We ran ωB97X-D3(BJ) on the post-reactive complex for WO₂(CH₃)Cl + Al(CH₃)₃ → WO₂(CH₃)₂ + Al(CH₃)₂Cl (ligand exchange, gas phase) (singlet state) and found that its r(Al–Cl) for the bond made in the reaction is 2.31 Å and its Mayer bond order of the Al–Cl bond formed in the reaction is 0.60.

When the product complex of the gas-phase ligand exchange AlHCl2 + AlH3 → AlH2Cl + AlH2Cl (singlet state) is calculated with ωB97X-D3(BJ), the r(Al–Cl) for the bond made in the reaction is 2.09 Å and the Mayer bond order of the Al–Cl bond formed in the reaction is 1.18.

We ran ωB97X-D3(BJ) on the formation of Al(GeH₂Cl)(CH₃)₂ from Al(CH₃)₂Cl and GeH₂ via gas-phase insertion (remark: the bond is only partly broken in the product) and found that its Al···Cl distance for the cleaved bond in the product is 2.36 Å, its Al–Cl Mayer bond order in the product (broken bond) is 0.59, its r(Al–Ge) for the bond formed in the product is 2.46 Å, its MBO(Al–Ge) for the new bond in the product is 0.69, its r(Ge–Cl) for the bond formed in the product is 2.38 Å and its MBO(Ge–Cl) for the new bond in the product is 0.59.

When the activated complex through which SiHCl(CH₃)₂ and Al(CH₃)₃ exchange ligands in the gas phase to form SiH(CH₃)₃ and Al(CH₃)₂Cl (singlet-state reaction) is calculated with ωB97X-D3(BJ), the forming Al–Cl bond length is 2.28 Å and the BO_Mayer(Al–Cl) of the forming bond is 0.60.

When the gas-phase reaction AlHCl₂ + AlH₃ ⟶ 2 AlH₂Cl is calculated with ωB97X-D3(BJ), the R_Al–Cl (reacting bond in reactant 1) is 2.08 Å, the MBO(Al–Cl) for the reacting bond in the first reactant is 1.23, the Hirshfeld stockholder charge of the first reactant's aluminum atom is 0.54 e, the Al–H bond length (reacting bond, second reactant) is 1.59 Å, the BO_Mayer(Al–H) of the reacting bond in reactant 2 is 0.95 and the Hirshfeld (stockholder) charge of aluminum in the second reactant is 0.49 e.

When the activated complex through which Sn(CH₃)₃Cl and Al(CH₃)₃ exchange ligands in the gas phase to form Sn(CH₃)₄ and Al(CH₃)₂Cl (singlet-state reaction) is calculated with ωB97X-D3(BJ), the forming Al–Cl bond length is 2.27 Å and the BO_Mayer(Al–Cl) of the forming bond is 0.66.

We ran ωB97X-D3(BJ) on the association complex formed by SnCl₂ and Al(C₂H₅)₃ in the gas phase before they exchange ligands to yield Sn(C₂H₅)Cl and Al(C₂H₅)₂Cl (singlet state) and found that its r(Al–Cl) for the bond made in the reaction is 2.46 Å and its Mayer bond order of the Al–Cl bond formed in the reaction is 0.41.

We ran ωB97X-D3(BJ) on the reactant complex of the gas-phase ligand exchange Ni(tmeda)Cl2 + Al(C2H5)3 → Ni(tmeda)(C2H5)Cl + Al(C2H5)2Cl (triplet; tmeda: tetramethylethylenediamine) and found that its r(Al–Cl) for the bond made in the reaction is 2.28 Å and its Mayer bond order of the Al–Cl bond formed in the reaction is 0.61.